Computed values

rhombohedral silicon oxide phosphate [#148] / r2SCAN+rVV10 / bulk modulus 89 GPa
cubic TiV₄W [#216] / Ziman's formula (on r2SCAN's electron-phonon coupling, with PBEsol's spin-orbit correction) / rise of the phonon-limited resistivity with temperature at 300 K in r2SCAN, with any correction for spin-orbit coupling 0.375 % per K
tetragonal Pd₅InP [#123], (102) face / DFT-r2SCAN / surface energy 1.54 J/m2
rhombohedral Fe₈Ir [#148] / DFT-r2SCAN / bulk modulus 188 GPa
monoclinic BiScTe₃ [#10], temperature: 300 / r2SCAN+rVV10 / lattice thermal conductivity along c at 300 K by the Boltzmann equation in r2SCAN 0.91 W/(m K)
orthorhombic Ca₂TmNbO₆ [#44] / DFT-r2SCAN / energy of formation -3.29 eV/atom
wurtzite-derived orthorhombic zinc tin nitride [#33] / strained cells' levels (r2SCAN, without spin-orbit coupling) / holes' deformation potential 1.5 eV
orthorhombic Gd₃SbO₇ [#63], (110) face / DFT-r2SCAN / surface energy 1.32 J/m2
cubic BaNbO₃ / DFT-r2SCAN / resistivity at 300 K of a square wire 8 nm wide in r2SCAN, with any correction for spin-orbit coupling 20.6 μΩ cm / Drude lifetime of the electrons at 300 K in r2SCAN, with any correction for spin-orbit coupling 22.6 fs / phonon-limited resistivity at 77 K by Ziman's formula in r2SCAN, with any correction for spin-orbit coupling 0.51 μΩ cm / plasma energy in r2SCAN, with any correction for spin-orbit coupling 4.67 eV / rise of the phonon-limited resistivity with temperature at 300 K 0.504 % per K / ratio of the highest to the lowest resistivity by direction in r2SCAN, with any correction for spin-orbit coupling 1.00
monoclinic Ca₂TiWO₆ [#14] / r2SCAN+U+rVV10 / density 5.87 g/cm³ / energy above competing phases 39 meV/atom
orthorhombic Sc₂MgN [#59] / DFT-r2SCAN (remark: the magnetic order is undecided) / net moment 0.12 μB/atom
LaCoSb2 [P4/nmm] / r2SCAN+DMFT at 600 K with a fixed double counting (remark: with mostly assumed scattering) / paramagnet's electronic thermal conductivity at 600 K by DMFT 25.3 W/(m K)
orthorhombic Ba₅NbN₅ [#57] / AMSET (on r2SCAN's bands) / mobility of electrons in the photodiode 31.2 cm²/(V s) / mobility of holes in the photodiode 1.6 cm²/(V s)
Fe2P2O7 [P-1] / a learned potential, harmonic, on a structure that the potential relaxed and DFT didn't / lowest optical phonon at Γ (negative if imaginary) by a learned potential 76 cm⁻¹ / highest phonon at Γ without the LO shift by a learned potential 1153 cm⁻¹ / lowest phonon among the waves that double the cell (negative if imaginary) by a learned potential -30 cm⁻¹ / most imaginary phonon (negative, or 0 if there is none) by a learned potential -30 cm⁻¹ / top of the phonon spectrum by a learned potential 1232 cm⁻¹
monoclinic bismuth diselenide [#12], temperature: 300 / HSE06+D3 / lattice thermal conductivity in its best direction at 300 K by the Boltzmann equation in HSE06 1.60 W/(m K) / mean lattice thermal conductivity with one isotope of each element at 300 K by the Boltzmann equation in HSE06 1.09 W/(m K) / share of the heat-carrying phonons' scattering that is by four-phonon collisions at 300 K by the Boltzmann equation in HSE06 10.0 % / free path beyond which half of the heat is carried at 300 K by the Boltzmann equation in HSE06 17.0 nm / lattice thermal conductivity along a at 300 K by the Boltzmann equation in HSE06 1.04 W/(m K) / lattice thermal conductivity along b at 300 K by the Boltzmann equation in HSE06 1.60 W/(m K)
orthorhombic HgCd₂Se₂S [#36] / derived from AMSET without the carriers' screening of phonons (r2SCAN's bands fitted to HSE06's, with spin-orbit coupling), and from the phonons' Boltzmann equation (r2SCAN+rVV10) / peak figure of merit with electrons at 600 K for the lattice scaled from 300 K 0.368